Calculations on a 2D sheet of HfZrTiSe6 with r2SCAN yield a calculated band gap of 0.35 eV.

Calculations on a 2D sheet of ordered In0.5Ga0.5Se0.5Te0.5 (under an in-plane biaxial strain of -1.2%) with AM05 yield a mean electron mass of 0.16 m_e.